| Crystal | Space group | Case | Method | Remark | Binding energy of interstitial O to the vacancy (positive if they attract, without zero-point energy) [eV] | Binding energy of interstitial O to the vacancy (positive if they attract, with zero-point energy from r2SCAN) [eV] |
|---|---|---|---|---|---|---|
| TiC (titanium carbide) | Fm-3m | one O atom captured by the C monovacancy, O adjacent to 6 Ti | RPBE on rescaled r2SCAN geometries | not checked against measurements | 3.56 | 3.56 |